Calculated properties

r2SCAN+rVV10 run on bare TiN(100), surface Ti atom (bonded to 5 N, and to F of the adsorbate; 0.1 Å below the adsorbate-free surface's top heavy atom; one of 4 alike) beside intact adsorbed HfF4, coverage 0.86 per nm² finished: shortest Ti–N bond length = 2.01 Å, Ti-N bond length (max) = 2.25 Å, length of the Ti-F bond to the adsorbed species = 2.22 Å
r2SCAN run on amorphous InGaZnO4 (cooled at 3 K/ps), O atom (bonded to 3 Ga; 3.06 Å from the defect) at an O vacancy (charge 0; the missing O was bonded to 2 In and 1 Zn; nearest metals Zn at 1.6 Å, In at 1.9 Å, In at 1.9 Å, Ga at 3.3 Å and Zn at 3.6 Å) (remark: not checked against measurements; a learned potential made the glass; with the core hole its sign may differ) finished: initial-state ΔBE(O 1s) vs. the O mean in the defect-free film = 0.40 eV, initial-state O 1s core-level shift (CLS) from the same atom's binding energy in the pristine structure = 0.07 eV
r2SCAN run on NbP [#109], self-supporting film (orientation (112), thickness 0.44 nm), 4-atomic-layer slab, asymmetrically terminated, topmost layer Nb, 300 K, J ∥ [111̄] (remark: not checked against measurements; gapped, so only thermal carriers conduct and the value is very unsure) finished: ballistic conductance normalised to width = 0.0944 G₀/nm, ballistic conductance per unit cross-sectional area = 0.0167 ×10¹⁵ S/m², per-area ballistic conductance ratio (G/A)/(G/A)_bulk = 0.472, relative conductivity σ/σ_bulk (constant-τ approximation, same τ for both) = 0.272
rev-vdW-DF2 run on bare beta-Si₃N₄ (0001), band of the antisymmetric C-H stretch of CH2 bonded to C and N (one mode per cell) at the reacting site after the step Hf(NEtMe)4 → Hf(NEtMe)3* + NEtMe*, cell area 1.5 nm² (remark: not checked against measurements; the product may have lower forms) finished: infrared intensity per cell for polarization perpendicular to the surface = 20 km/mol
harmonic transition-state theory on RPBE//rev-vdW-DF2 run on O-precovered Rh(111) (11.9 × 10¹⁴ O cm⁻²): H₂* → 2 H*, surface cell area 1.01 nm² (remark: the reactant is unbound in this method, so this means little) finished: log10(k1/s⁻¹), forward step, T = 200 °C = 11.2, log10(k1/s⁻¹), forward step, T = 300 °C = 11.5, log10(k1/s⁻¹), forward step, T = 400 °C = 11.7
a collision-limit estimate on ωB97M(2)//PBE0-D3(BJ) run on gas-phase reaction BiH2(hmds) → BiH2 + hmds, hmds: bis(trimethylsilyl)amido (remark: not checked against measurements) finished: upper bound on log10(k∞/s⁻¹) at 200 °C = -7.8, upper bound on log10(k∞/s⁻¹) at 300 °C = -3.0, upper bound on log10(k∞/s⁻¹) at 400 °C = 0.3
RPBE//rev-vdW-DF2 run on Si* + MoI₄* → SiI* + MoI₃* on Si-terminated tetragonal MoSi₂(112) (remark: this method puts whole depositions too far uphill; the surface itself rearranges) finished: reaction energy relative to isolated adsorbed species, without coadsorbate interactions = -1.55 eV
PBEsol at r2SCAN's lattice run on monoclinic HfO₂, Nᵢ, charge +3, C1 symmetry, local vibrational mode: the 2nd highest of 3, mainly a stretch of O-N (remark: its lab check passed, but had no case like this) finished: ω_harm = 1161 1/cm
ωB97X-D3(BJ) run on gaseous Mo(NtBu)2, name: bis(tert-butylimido)molybdenum (remark: a ground state's spin is unsure) finished: Hirshfeld charge on Mo = 0.51 e, Hirshfeld charge on each tert-butylimido ligand = -0.26 e, net Hirshfeld spin population at the Mo site = 1.92, Hirshfeld spin population on each tert-butylimido ligand = 0.04
ωB97M-V//ωB97X-D3(BJ) run on the gas-phase dissociation TiMeF⁺ → TiF + CH3⁺ (remark: not checked against measurements) finished: D(0 K) = 5.30 eV
scalar-relativistic MP2 run on isolated system of one neutral boron atom and one neutral platinum atom, lowest-lying state found, measured from the free-atom dissociation limit (remark: not checked against measurements) finished: energy relative to the separated atoms at R = 0.5 Å = 612.2 eV, energy relative to the separated atoms at R = 0.6 Å = 344.9 eV, energy relative to the separated atoms at R = 0.7 Å = 200.6 eV
r2SCAN+rVV10 run on bare Ru(0001), reaction HfCl4 → HfCl3* + Cl* at a full inhibitor layer of iodoethane (bound by EtI → C2H4* + I* + ½ H2; 2.5 per nm²), less one molecule per cell,, 1.57 nm² cell (remark: not checked against measurements) finished: E(adsorbed products) − E(separated reactants) = -2.73 eV
r2SCAN on r2SCAN+rVV10 geometries run on clean Si(100)-p(2×2) with buckled dimers, C atom (bonded to O and Mo, and to Si of the surface) of intact adsorbed Mo(CO)6, surface coverage 0.85 nm⁻² (remark: at best metastable, as a reacted form is lower; less sure, as electrons probably drifted into a level that the hole pulls down) finished: Bader atomic charge q(C) in the core-hole final state, hole charge counted = -0.56 e, adsorbate Bader electron gain in the core-hole state (overstates charge transfer) = 0.46
RPBE ΔSCF on r2SCAN+rVV10 geometries run on bare Pnma-NiSi(010) (shortest cell edge along b), C atom (in CH3Ga; bonded to 3 H and Ga) of reacted GaMe3 (split into CH3Ga (on Ni and Si) and 2 × CH3 (on Si)), surface coverage 0.89 nm⁻² (remark: its lab check passed, but had no case like this; the thin slab distorts; the surface is metastable, as it has a lower form; other products may be lower) finished: C 1s core-level binding energy relative to EF (calibrated against one experimental peak) = 283.60 eV
r2SCAN run on 4H-CSi [#186], Cᵢ-Oᵢ associate, 4H polytype, charge 0, on the C site with 4 Si at 1.88 to 1.90 Å, atom: O with 1 C at 1.48 Å and 2 Si at 1.66 to 1.74 Å, part of the defect finished: net Bader charge on O in the ground state = -1.50 e
CCSD(T)//ωB97X-D3(BJ) run on neutral F loss channel in DEA to gaseous CH₂FCH₂F leaving CH₂FCH₂⁻ as a loosely bound complex, parent molecule: 1,2-difluoroethane (remark: not checked against measurements) finished: 0 K thermochemical limit for the reaction = 2.87 eV